Formula, Symmetry, Theory, Remark, Result
"Ag (111)/SnO2 (110) junction, fit 4", -, r2SCAN+rVV10, this method failed a lab check: work of separation, ideal work of separation (W_sep) 1.27 J/m^2
ErGaPt6, P4/mmm, DFT (r2SCAN), -, cell volume per atom 15.9 Å³ per atom
ZnTe (111)B/GeSb2Te4 (0001) junction, -, r2SCAN+rVV10, -, ideal work of separation (W_sep) 0.370 J/m^2; closest atomic contact across the interface 2.69 Å; interface dipole potential step ΔV 1.33 eV
Si0.875Ge0.125/Si0.5Ge0.4375Sn0.0625 on Si0.75Ge0.25(001), -, HSE06 with spin–orbit coupling, -, conduction band offset (second layer relative to the first layer) 0.191 eV; valence band offset (first layer relative to the second layer) -0.469 eV; calculated band gap of the first layer 0.997 eV; calculated band gap of the second layer 0.719 eV
Lu3O12Zr4, R3, DFT (r2SCAN), -, enthalpy of formation -3.71 eV/atom
Tl/In2AsP (001) stack, -, DFT (r2SCAN), -, interfacial energy γ 0.654 J/m^2
MoP (10-10)/B4C (010) interface, -, r2SCAN+rVV10 with HSE06 band edges, this method failed a lab check: a barrier's change between two metals on one substrate, electron barrier height 2.29 eV; hole barrier height 1.49 eV
GaInO6Te, P321, hybrid DFT (HSE06), -, calculated direct band gap 3.63 eV